Calculated properties

At the HSE06 on r2SCAN geometries level, an H that isn't a hydroxyl's at an O vacancy holding one H (charge 0; with one electron trapped on metals) in amorphous In-Ga-Zn-O (In:Ga:Zn = 1:2:1) (remark: not checked against measurements; a learned potential made the glass; such forms are almost never the stable ones; some sites may ionize in a larger cell; some sites have a separate and much higher structure than the next lower charge's) shows an isotropic ¹H hyperfine coupling (mean over 21 sites) of 43 MHz, an isotropic ¹H hyperfine coupling (lowest of 21 sites) of -3.0 MHz, an isotropic ¹H hyperfine coupling (highest of 21 sites) of 134 MHz, a scatter (1σ) of the isotropic ¹H hyperfine coupling (over 21 sites) of 42 MHz and an isotropic ¹H hyperfine coupling (mean over the 5 sites where it's bonded to 1 Ga) of 19 MHz. According to r²SCAN, an H atom (neighbours In at 1.89 Å (which has 4 O), In at 1.91 Å (4 O); nearest O at 2.78 and 2.85 Å) at an O vacancy holding one H (charge 0; as H on metal; the missing O was bonded to 3 In; nearest metals In at 2.1 Å, In at 2.2 Å, In at 2.3 Å, Ga at 3.0 Å and Zn at 3.4 Å) in amorphous In-Ga-Zn-O (In:Ga:Zn = 4:2:3) (remark: not checked against measurements; a learned potential made the glass; it may ionize in a larger cell; this form is never the stable one in HSE06) has an isotropic ¹H hyperfine coupling of 26.9 MHz, a principal ¹H hyperfine value (smallest in size) of 24.3 MHz, a principal ¹H hyperfine value (middle in size) of 25.0 MHz and a principal ¹H hyperfine value (largest in size) of 31.5 MHz. According to LAK on r2SCAN geometries, an H atom (neighbours In at 1.83 Å (which has 4 O), In at 2.13 Å (5 O); nearest O at 2.83 and 2.86 Å) at an O vacancy holding one H (charge 0; as H on metal; the missing O was bonded to 3 In; nearest metals In at 2.0 Å, In at 2.3 Å, Zn at 2.8 Å, In at 2.8 Å and Zn at 3.2 Å) in amorphous indium-zinc oxide (1:1 In:Zn) (remark: not checked against measurements; a learned potential made the glass; it may ionize in a larger cell; this form is never the stable one in HSE06) has an isotropic ¹H hyperfine coupling of 32.4 MHz, a principal ¹H hyperfine value (smallest in size) of 30.7 MHz, a principal ¹H hyperfine value (middle in size) of 31.2 MHz and a principal ¹H hyperfine value (largest in size) of 35.1 MHz. At the LAK on r2SCAN geometries level, an H atom (neighbours Zn at 1.69 Å (which has 3 O), Zn at 1.75 Å (4 O); nearest O at 2.57 and 2.82 Å) at an O vacancy with one H 4.7 Å away (charge 0; as H on metal; the missing O was bonded to 1 In and 2 Zn; the metals nearest to the vacant site are In at 1.6 Å, Zn at 2.2 Å, Zn at 2.4 Å, Zn at 3.1 Å and Ga at 3.4 Å) in amorphous In-Ga-Zn-O (In:Ga:Zn = 1:1:2) (remark: not checked against measurements; a learned potential made the glass; it may ionize in a larger cell; this form is never the stable one in HSE06) shows an isotropic ¹H hyperfine coupling of 11.9 MHz, a principal ¹H hyperfine value (smallest in size) of 11.1 MHz, a principal ¹H hyperfine value (middle in size) of 11.6 MHz and a principal ¹H hyperfine value (largest in size) of 13.0 MHz.